Computed values

## Zn5Te3Se2 (C2)
evGW0@PBEsol results
calculated bandgap energy: 2.3 eV